Computed values

At the r2SCAN+rVV10 level, tetragonal cesium lanthanum telluride (CsLaTe$_4$) [P4/nbm] shows a calculated band gap E$_g$ of 0.7 eV.
According to r²SCAN, TaNi5Be2 [P4/mmm] has an E$_f$ of -0.4 eV/atom.